| formula | space group | system | experimental value | functional | conduction band minimum below the vacuum level [eV] |
|---|---|---|---|---|---|
| SnMgO2 | P4/nmm | (100) surface, 9.3 Å film | - | DFT-PBE | 3.7 |
| ditantalum pentoxide (Ta2O5) | No. 65 | (010) facet, 13.1 Å film | Ta2O5 (phase not stated): electron affinity 3.3 eV | optB88-vdW | 4.8 |
| MgZn4S5 | Imm2 | (100) surface, 5.7 Å film | - | DFT (r2SCAN) | 3.2 |
| rutile-type magnesium difluoride | - | (001) facet, 4.6 Å film | - | DFT-PBE | 2.0 |
| indium(II) sulfide (InS) | - | nanosheet | - | revPBE+D3(BJ) | 4.5 |
| ordered Ta0.5Nb0.5N | No. 36 | (110) facet, 8.2 Å film | - | vdW-DF-cx | 2.8 |
| sinoite (disilicon dinitride oxide) | - | (010) facet, 8.3 Å film | - | PBE0@PBE | 2.7 |
| wurtzite aluminium nitride | - | (10-10) facet, 10.8 Å film | AlN (P63mc): electron affinity 1.9 eV | HSE06@PBE | 2.7 |
| KYS2 | No. 166 | (11-20) facet, 4.1 Å film | - | r2SCAN+D3(BJ) | 2.0 |
| KAlTe2 | No. 140 | (101) facet, 10.7 Å film | - | DFT-PBEsol | 2.9 |
| wurtzite copper monochloride | - | (11-20) facet, 7.7 Å film | - | hybrid DFT (HSE06) | 3.2 |
| CaFCl | No. 194 | (11-20) facet, 7.9 Å film | - | r2SCAN+rVV10 | 1.2 |